First-principles data

## unpassivated, adsorbate-free Ge(001) surface, 2×1, neutral N atom on Ge's site, lateral cell area of 1.28 nm²
r²SCAN+rVV10 results
remark: this method missed its lab check; includes a rearrangement of the surface
E(layer 3, between dimer rows) − E(layer 9): 0.12 eV

## adsorbate-free Ge(001)-(2×1) strained biaxially by −3.0% in the surface plane, neutral S atom on Ge's site, lateral cell area of 1.20 nm²
RPBE//r²SCAN+rVV10 results
remark: r2SCAN+rVV10 missed its lab check; includes a rearrangement of the surface; the dopant has lost some of that site's bonds
E(layer 3, between dimer rows) − E(layer 9): -0.61 eV
energy change on moving the atom from the ninth to the fourth layer, beneath a dimer row: -1.06 eV